Simulation summary

CH3⁻ formation from CH3CO by gas-phase DEA with loss of neutral CO, parent molecule: acetyl radical by PBE0-D3(BJ)//ωB97X-D3(BJ) (remark: not checked against measurements) → thermochemical threshold at 0 K 0.84 eV
gas-phase ion-pair dissociation e⁻ + ZrOBr2 → ZrOBr⁺ + Br⁻ + e⁻ by B2GP-PLYP-D3(BJ)//ωB97X-D3(BJ) (remark: not checked against measurements) → thermochemical threshold at 0 K 8.33 eV
gas-phase dissociative electron attachment e⁻ + Hacac → acac + H⁻, parent molecule: acetylacetone (enol), acac: the neutral radical of the acetylacetonato ligand by ωB97M-V//ωB97X-D3(BJ) (remark: not checked against measurements) → thermochemical threshold at 0 K 3.28 eV
gas-phase ion-pair formation e⁻ + HiPr-fmd → (CH3)2CHNCHNH⁻ + iPr⁺ + e⁻, parent molecule: N,N'-diisopropylformamidine by B2GP-PLYP-D3(BJ)//ωB97X-D3(BJ) (remark: not checked against measurements) → thermochemical threshold at 0 K 8.81 eV
dissociative ionization of gaseous C5F12 by electron impact to give rearranged CF3CF2CFCF2CF3⁺, neutral F and 2 outgoing electrons, parent molecule: perfluoropentane by PBE0-D3(BJ)//ωB97X-D3(BJ) → thermochemical threshold at 0 K 14.01 eV
the gas-phase dissociative ionization e⁻ + SiH3OO → SiH3O + O⁺ + 2 e⁻, parent molecule: silylperoxyl radical by ωB97M-V//ωB97X-D3(BJ) (remark: not checked against measurements; unsure, as CCSD(T) disagrees) → thermochemical threshold at 0 K 16.48 eV
gas-phase dissociative electron attachment e⁻ + IrMeF2 → IrF2 + CH3⁻ by CCSD(T)//ωB97X-D3(BJ) (remark: not checked against measurements) → thermochemical threshold at 0 K 2.49 eV
dissociative attachment of a free electron to AlFCl2 (gas phase, products AlCl2⁻ and F) by CCSD(T)//ωB97X-D3(BJ) (remark: not checked against measurements) → thermochemical threshold at 0 K 4.32 eV